First-principles data

Compound	Space group	System	Theory	Density of states within about 0.4 eV of the Fermi energy [states/eV per atom]
La₅In₃O	Fmmm, orthorhombic	-	LDA	1.058
TiNb₃C₂N₂	I4/mmm, tetragonal	Hf substitutional on Nb (HfNb) (next to 2 C and 4 N), 1 of 12 replaced	HISS	0.300